Simulation summary

crystal, system, method, remark, result
isolated slab with 2 metal-atom layers built from bulk antipolar Pbca ZrO2 in the (100) orientation, "indexed with a = 10.1 Å, b = 5.3 Å, c = 5.1 Å, no adsorbates", HSE06 on r2SCAN+rVV10 geometries, not checked against measurements; the k-mesh can miss a band edge, "mean electron affinity χ of the two faces, referenced to the bulk conduction band minimum 2.58 eV"
freestanding polar orthorhombic (Pmn2_1) HfO2 (110) slab with 5 cation layers, "clean surfaces, biaxial strain ε = +3%, indices of the 3.4 × 5.1 × 3.8 Å bulk cell", one-shot HSE06 on r2SCAN+rVV10 orbitals and geometries, not checked against measurements; the k-mesh can miss a band edge, "mean electron affinity χ of the two faces, referenced to the bulk conduction band minimum 2.70 eV"
a free-standing (101) film of 6 cation layers cut from rutile (P42/mnm) TiO2, "2×1 cell, with 2 NH3 taken up on each face per 50 Å² cell", one-shot HSE06 on r2SCAN+rVV10 orbitals and geometries, not checked against measurements; sensitive to the arrangement of H; one-shot gaps come out too wide in this compound; the k-mesh can miss a band edge, "mean electron affinity χ of the two faces, referenced to the bulk conduction band minimum 1.51 eV"
vacuum-separated Hf0.5Zr0.5O2 (110) slab containing 6 cation planes and constructed from the tetragonal structure (space group P42/nmc), "2 HCl adsorbed on each side of the slab per 26 Å² cell, Hf and Zr on alternating planes, indexed to a 3.6 × 3.6 × 5.2 Å bulk cell", HSE06 on r2SCAN+rVV10 geometries, not checked against measurements; it may have no barrier to the lower form; sensitive to the arrangement of H; only metastable; the k-mesh can miss a band edge, "mean electron affinity χ of the two faces, referenced to the bulk conduction band minimum 3.69 eV"
"a free-standing (11-20) film of 6 cation layers cut from α (corundum, R-3c) Al2O3", "indexed on a 4.8 × 4.8 × 13.0 Å cell, with 4 H2O taken up on each face per 36 Å² cell", r2SCAN+rVV10, not checked against measurements; some molecules are loosely bound and turn easily; sensitive to the arrangement of H; the k-mesh can miss a band edge, "EA (bulk band edge, higher-vacuum-level surface) -0.35 eV; electron affinity measured from the bulk E_C to the lower of the two surface vacuum levels -0.87 eV"
free-standing fluorite (Fm-3m) CeO2(100) slab with 6 cation layers, 2 H2O adsorbed on each surface per 29 Å² cell, HSE06 on r2SCAN+rVV10 geometries, not checked against measurements; sensitive to the arrangement of H; the k-mesh can miss a band edge, "mean electron affinity χ of the two faces, referenced to the bulk conduction band minimum 3.50 eV"
free-standing wurtzite (P6_3mc) GaN(10-10) slab with 3 cation layers, clean surface, HSE06 on r2SCAN+rVV10 geometries, not checked against measurements; the k-mesh can miss a band edge, "mean electron affinity χ of the two faces, referenced to the bulk conduction band minimum 3.32 eV"
unsupported (110) slab of rutile GeO2 (space group P42/mnm) containing 4 cation layers, "(2×1) cell, 2 H2O(ads)/36 Å² on each side", one-shot HSE06 on r2SCAN+rVV10 orbitals and geometries, not checked against measurements; sensitive to the arrangement of H; the k-mesh can miss a band edge, "mean electron affinity χ of the two faces, referenced to the bulk conduction band minimum 4.21 eV"
(110)-cut slab of B1-MgO (Fm-3m) with 10 cationic layers and vacuum on both sides, "(2×2) cell, 3 H2O(ads)/50 Å² on each side", r2SCAN+rVV10, not checked against measurements; sensitive to the arrangement of H; the k-mesh can miss a band edge, "EA (bulk band edge, higher-vacuum-level surface) 0.08 eV; electron affinity measured from the bulk E_C to the lower of the two surface vacuum levels -0.07 eV"